Calculations on the (112) surface of Pt2CuAl (I4/mmm) with r²SCAN+rVV10 yield a work function Φ of 5.14 eV.
Calculations on NaMg4Nb4WRu2 (P4/mmm) with r²SCAN yield a K0 of 72 GPa.